Simulation summary

A neutral As vacancy defect (site 6 of 6) in In3Ga4PAs6 (space group #160) (simulation box of 42 atoms) was studied in LDA (remark: doubtful: the moment doesn't fit the electron count, so bands are partly filled on this k-mesh), where its cell spin magnetic moment equals 0.703 Bohr magnetons and its max. atomic spin moment ms equals 0.126 Bohr magnetons.
A Se dopant on a Cl site (site 3 of 3) in Zn2Cl3Br (space group #25) (site fraction 1/12) was studied in r2SCAN+D3(BJ), where its cell spin magnetic moment equals 1 Bohr magnetons and its max. atomic spin moment ms equals 0.551 Bohr magnetons.
Cd substituting for Au in LaAuS2 (space group R-3m) (1 in 7) was studied in PBEsol, where its cell spin magnetic moment equals 0.998 Bohr magnetons and its max. atomic spin moment ms equals 0.183 Bohr magnetons.
A Cl dopant on a F site in MgTl2MnF6 (space group #225) (site fraction 1/18) was studied in r²SCAN, where its cell spin magnetic moment equals 15 Bohr magnetons and its max. atomic spin moment ms equals 4.458 Bohr magnetons.
W substituting for Mo in Mo4AlS8 (space group F-43m) (1 in 8) was studied in HISS, where its cell spin magnetic moment equals 2 Bohr magnetons and its max. atomic spin moment ms equals 0.280 Bohr magnetons.
A Sn dopant on an As site (9-fold site) in CsRb3Cu2As2 (space group #6) (25% Sn substitution) was studied in PBEsol, where its cell spin magnetic moment equals 1 Bohr magnetons and its max. atomic spin moment ms equals 0.128 Bohr magnetons.
An O dopant on a F site (site 1 of 3) in ZnVF5 (space group #15) (5% O substitution) was studied in r2SCAN+D3(BJ)-ATM, where its cell spin magnetic moment equals 7 Bohr magnetons and its max. atomic spin moment ms equals 1.629 Bohr magnetons.
A S dopant on an I site in LaFBrI (space group #160) (site fraction 1/7) was studied in optB88-vdW, where its cell spin magnetic moment equals 1 Bohr magnetons and its max. atomic spin moment ms equals 0.635 Bohr magnetons.
A Mn dopant on a Mg site (site 1 of 2) in Mg2SiO4 (space group #164) (site fraction 1/12) was studied in r²SCAN, where its cell spin magnetic moment equals 5 Bohr magnetons and its max. atomic spin moment ms equals 4.521 Bohr magnetons.
Within r²SCAN, a Ni dopant on a Cr site (site 1 of 3) in TlCr5Se8 (space group #2) (site fraction 1/10) is found to have a cell spin magnetic moment of 28 Bohr magnetons and a max. atomic spin moment ms of 3.099 Bohr magnetons.
Within PBEsol, neutral antisite Se on the Pt sublattice in a sheet of MnPt2Se6 (simulation box of 27 atoms) is found to have a cell spin magnetic moment of 9 Bohr magnetons and a max. atomic spin moment ms of 2.998 Bohr magnetons.
Within PBEsol, Al substituting for Ge in BaZrGeO5 (space group C2/c) (1 in 4) is found to have a cell spin magnetic moment of 1 Bohr magnetons and a max. atomic spin moment ms of 0.372 Bohr magnetons.